DFT results

We ran optB88-vdW//r²SCAN+rVV10 on the reaction Hf(NMe2)4 → Hf(NMe2)3* + NMe2* (Hf(NMe2)4 = tetrakis(dimethylamido)hafnium) at a full inhibitor layer of pivalic acid (bound by tBuCOOH → C5H9O2* + ½ H2; 3.4 per nm²) on bare Cu(111) (1.48 nm² cell) (remark: not checked against measurements; the inhibitors move aside, over an unknown barrier) and found that its reaction energy with the products still adsorbed, referenced to the separated reactants is 1.59 eV.